{"formula": "BaNi2Si2", "sg": "Cmcm, orthorhombic", "case": "r2SCAN structure, axes b < a < c", "xc": "r2SCAN", "product of bulk resistivity and electron mean free path for current along a, with constant mean free path [×10⁻¹⁶ Ω m²]": 26.8, "resistivity–mean free path product for transport along b, constant-λ approximation [×10⁻¹⁶ Ω m²]": 23.2, "resistivity–mean free path product for transport along c, constant-λ approximation [×10⁻¹⁶ Ω m²]": 23.1, "ρλ product (constant mean free path, from the direction-averaged conductivity) [×10⁻¹⁶ Ω m²]": 24.3}
{"formula": "L21 AgAuZn2", "case": "r2SCAN structure", "xc": "PBEsol", "ρλ at constant λ [×10⁻¹⁶ Ω m²]": 8.49}
{"formula": "B2 IrAl", "sg": "Pm-3m, cubic", "xc": "TASK", "remark": "not checked against measurements", "ρλ at constant λ [×10⁻¹⁶ Ω m²]": 24.2}
{"formula": "YCu4Al8", "sg": "I4/mmm, tetragonal", "case": "r2SCAN structure", "xc": "r2SCAN+SOC", "product of bulk resistivity and electron mean free path for current along a, with constant mean free path [×10⁻¹⁶ Ω m²]": 17.9, "resistivity–mean free path product for transport along c, constant-λ approximation [×10⁻¹⁶ Ω m²]": 16.6, "ρλ product (constant mean free path, from the direction-averaged conductivity) [×10⁻¹⁶ Ω m²]": 17.4}
{"formula": "L12 NbRu3", "sg": "Pm-3m, cubic", "xc": "LAK", "remark": "not checked against measurements", "ρλ at constant λ [×10⁻¹⁶ Ω m²]": 4.92}
{"formula": "ZrNi4P2", "sg": "P42/mnm, tetragonal", "case": "r2SCAN structure", "xc": "r2SCAN+SOC", "product of bulk resistivity and electron mean free path for current along a, with constant mean free path [×10⁻¹⁶ Ω m²]": 13.4, "resistivity–mean free path product for transport along c, constant-λ approximation [×10⁻¹⁶ Ω m²]": 10.6, "ρλ product (constant mean free path, from the direction-averaged conductivity) [×10⁻¹⁶ Ω m²]": 12.3}
{"formula": "Ru3Al2B2", "sg": "Cmmm, orthorhombic", "case": "r2SCAN structure, axes c < a < b", "xc": "r2SCAN", "product of bulk resistivity and electron mean free path for current along a, with constant mean free path [×10⁻¹⁶ Ω m²]": 13.3, "resistivity–mean free path product for transport along b, constant-λ approximation [×10⁻¹⁶ Ω m²]": 21.7, "resistivity–mean free path product for transport along c, constant-λ approximation [×10⁻¹⁶ Ω m²]": 11.8, "ρλ product (constant mean free path, from the direction-averaged conductivity) [×10⁻¹⁶ Ω m²]": 14.6}
{"formula": "Zr2Ni2In", "sg": "P4/mbm, tetragonal", "case": "r2SCAN structure", "xc": "r2SCAN", "product of bulk resistivity and electron mean free path for current along a, with constant mean free path [×10⁻¹⁶ Ω m²]": 29.3, "resistivity–mean free path product for transport along c, constant-λ approximation [×10⁻¹⁶ Ω m²]": 7.98, "ρλ product (constant mean free path, from the direction-averaged conductivity) [×10⁻¹⁶ Ω m²]": 15.5}
{"formula": "Pd3Pb2As", "sg": "Cmc21, orthorhombic", "case": "r2SCAN structure, axes c < b < a", "xc": "r2SCAN+SOC", "product of bulk resistivity and electron mean free path for current along a, with constant mean free path [×10⁻¹⁶ Ω m²]": 29.5, "resistivity–mean free path product for transport along b, constant-λ approximation [×10⁻¹⁶ Ω m²]": 23.6, "resistivity–mean free path product for transport along c, constant-λ approximation [×10⁻¹⁶ Ω m²]": 24.1, "ρλ product (constant mean free path, from the direction-averaged conductivity) [×10⁻¹⁶ Ω m²]": 25.5}
{"formula": "Ba5Pb3", "sg": "I4/mcm, tetragonal", "case": "r2SCAN structure", "xc": "r2SCAN+SOC", "remark": "the structure isn't fully relaxed", "product of bulk resistivity and electron mean free path for current along a, with constant mean free path [×10⁻¹⁶ Ω m²]": 89.1, "resistivity–mean free path product for transport along c, constant-λ approximation [×10⁻¹⁶ Ω m²]": 240, "ρλ product (constant mean free path, from the direction-averaged conductivity) [×10⁻¹⁶ Ω m²]": 113}
{"formula": "La2Al2I", "sg": "P63/mmc, hexagonal", "case": "r2SCAN structure", "xc": "HSE06", "remark": "without dispersion, so weakly bound layers or chains may lie too far apart", "product of bulk resistivity and electron mean free path for current along a, with constant mean free path [×10⁻¹⁶ Ω m²]": 22.0, "resistivity–mean free path product for transport along c, constant-λ approximation [×10⁻¹⁶ Ω m²]": 159, "ρλ product (constant mean free path, from the direction-averaged conductivity) [×10⁻¹⁶ Ω m²]": 30.9}
{"formula": "Ag2ScAl", "sg": "Fm-3m, cubic", "xc": "RPBE", "remark": "not checked against measurements", "ρλ at constant λ [×10⁻¹⁶ Ω m²]": 14.3}